Computed values

CdZnHg₂STe₃ (space group Amm2, #38) was studied in OFR2, where its ΔE_mix vs. Amm2 CdHg₃STe₃ and Amm2 CdZn₃STe₃ equals 2.251 meV/atom.